Computed values

EV93 run on WCoNi2Si5(11-20) (space group P3m1, trigonal), 7.5 Å film finished: DOS within ~0.2 eV of EF = 0.478 states/eV per atom
r2SCAN+D3(BJ) run on Ta2MoS5Se (space group Cm, monoclinic), sheet, 2 layers finished: DOS within ~0.2 eV of EF = 0.588 states/eV per atom
DFT (LDA) run on Zn2InAl2 (space group I4/mmm), (100) surface, 5.9 Å film finished: DOS within ~0.2 eV of EF = 0.478 states/eV per atom
DFT-PBEsol run on Co, (0001) film, about 10 Å thick finished: DOS within ~0.2 eV of EF = 0.952 states/eV per atom, spin polarization near the Fermi level = -66.89 %, maximum atom-resolved spin moment = 1.663 Bohr magnetons
HISS run on Cr4ZnC2P(11-20) (space group P-6m2, hexagonal), 5.7 Å film finished: DOS within ~0.2 eV of EF = 0.180 states/eV per atom, spin polarization near the Fermi level = 33.91 %, maximum atom-resolved spin moment = 2.900 Bohr magnetons
PBEsol+SOC run on SmCo2Si2(101) (space group I4/mmm, tetragonal), 3.6 Å film finished: DOS within ~0.2 eV of EF = 2.328 states/eV per atom, maximum atom-resolved spin moment = 5.406 Bohr magnetons, largest absolute orbital contribution to an atom's magnetic moment = 1.913 Bohr magnetons
DFT-HSE06 run on Y5AuTe4 (space group I4/m), (001) surface, 12.1 Å film (remark: doubtful) finished: DOS within ~0.2 eV of EF = 0.405 states/eV per atom
DFT-PBEsol run on MgCu2In, (110) film, about 11 Å thick, with Zn for the outermost Cu (remark: doubtful) finished: DOS within ~0.2 eV of EF = 0.315 states/eV per atom
DFT-PBEsol run on Y6C2PS3(010) (space group C2/m, monoclinic), 5.6 Å film finished: DOS within ~0.2 eV of EF = 0.488 states/eV per atom
DFT-r2SCAN run on Co5NiGa6, (010) film, about 12 Å thick ({110} on the underlying cubic axes), with Ru for the outermost Co finished: DOS within ~0.2 eV of EF = 0.540 states/eV per atom
DFT-r2SCAN run on CaMgYZn(110) (space group P4mm, tetragonal), 10.1 Å film finished: DOS within ~0.2 eV of EF = 0.742 states/eV per atom
DFT-PBEsol run on Hf2ZnIn, (110) film, about 8 Å thick finished: DOS within ~0.2 eV of EF = 0.933 states/eV per atom